First-principles data

We ran DFT (PBEsol) on the (10-10) surface of CdS (P63mc) (3.6 Å film) and found that its computed Eg (direct) is 1.803 eV. As measured, bulk CdS (sphalerite, F-43m) has a band gap of 2.42 eV (298 K).
We ran DFT-LDA on the (110) face of thortveitite (Sc2Si2O7) (d_slab = 15.4 Å) and found that its computed Eg (direct) is 3.893 eV.
When orthorhombic Cd2HgSSe2 (Imm2, orthorhombic) is calculated with HSE06@PBE, the computed Eg (direct) is 1.002 eV.
When rhombohedral Li2BiNbO6(11-20) surface (R-3, rhombohedral) (d_slab = 7.7 Å) is calculated with HSE06@PBE, the computed Eg (direct) is 2.654 eV.
We ran hybrid DFT (HSE06) on orthorhombic Ag2Se(001) surface (P212121, orthorhombic) (d_slab = 15.4 Å) and found that its computed Eg (direct) is 0.473 eV. In experiments on bulk Ag2Se (β, orthorhombic, P212121), the band gap is 0.15 eV (bulk).
When a slab model of the (11-20) surface of SrPbCl4 (parent-cubic {110} orientation, thickness of about 8 Å, with replacement of the outermost lead by calcium) is calculated with DFT (PBE), the computed Eg (direct) is 4.020 eV.
When tetragonal HfO2 is calculated with rSCAN, the computed Eg (direct) is 5.357 eV. Experimentally, HfO2 (phase not stated) has a smallest direct gap of 5.9 eV.
When monoclinic BaPI(010) surface (Cc, monoclinic) (d_slab = 5.1 Å) is calculated with revPBE+D3(BJ) (remark: doubtful: the cells may differ in a second way, such as a distortion that only some of them made, so their differences needn't come from the stated change), the computed Eg (direct) is 1.200 eV.
When the (001) surface of Sc2TaNbO8 (Immm) (3.4 Å film) is calculated with DFT (PBEsol), the computed Eg (direct) is 2.324 eV.
When monoclinic InAlPAs(010) surface (Cc, monoclinic) (d_slab = 8.2 Å) is calculated with HSE06@PBE, the computed Eg (direct) is 2.305 eV.
We ran RPBE+D3 on a two-dimensional crystal of monoclinic InGa3Se4 (Cm, monoclinic) (1-layer) and found that its computed Eg (direct) is 2.005 eV.
When a two-dimensional crystal of monoclinic Sc2BiSbSe4Te2 (Cm, monoclinic) (1-layer) is calculated with hybrid DFT (HSE06), the computed Eg (direct) is 1.922 eV.